DFT results

WPt₃ (space group P6₃/mmc, No. 194), Mo_W, 1/6 substitution by GGA-PBEsol -> substitution energy -0.10 eV
TiCoGe (space group P31m, No. 157), Ru_Ge (next to 3 Co and 6 Ti), 1/9 substitution by HSE (remark: doubtful: it includes the strain energy of another functional's geometry) -> substitution energy 1.40 eV
1T-HfTe2 (space group P-3m1), Sb substituting for Hf, 1 in 9 by PET-MAD-S 1.6 (machine-learned potential) (remark: doubtful: it includes the strain energy of another functional's geometry) -> substitution energy 3.02 eV
β-V2O5 (space group P21/m), Br substituting for O (site 5 of 5), 1 in 20 by r²SCAN (remark: doubtful: it includes the strain energy of another functional's geometry) -> substitution energy 4.98 eV
Mo₃ReSe₈ (space group Imm2, No. 44), As_Se (site 4 of 4), 1/16 substitution by PET-OMat-S (machine-learned potential) (remark: doubtful: it includes the strain energy of another functional's geometry) -> substitution energy 0.24 eV
TiVMo6 (space group P4/mmm), Zr substituting for V, 1 in 4 by HSE -> substitution energy 1.00 eV
Sn₂Si₅ (space group C2/m, No. 12), P_Si (site 2 of 5), 1/30 substitution by HSE -> substitution energy 0.56 eV
CaMg₆Cu₆ (space group C2/m, No. 12), Mn_Cu (site 2 of 2), 1/12 substitution by optB88-vdW (remark: doubtful: it includes the strain energy of another functional's geometry) -> substitution energy 0.87 eV
ditantalum pentoxide (space group Cmmm, No. 65), In_Ta, 1/12 substitution by GGA-PBEsol -> substitution energy 8.41 eV
ZrNiGe (space group P4/nmm, No. 129), Bi_Ge, 1/8 substitution by HSE -> substitution energy 1.43 eV
Ruddlesden-Popper Ba₂ZrO₄, Pb_Zr, 1/5 substitution by optB86b-vdW (remark: doubtful: it includes the strain energy of another functional's geometry) -> substitution energy 7.83 eV
BaRhAl6 (space group P4/mmm), Tl substituting for Al (next to 5 Al), 1 in 24 by HSE -> substitution energy 0.22 eV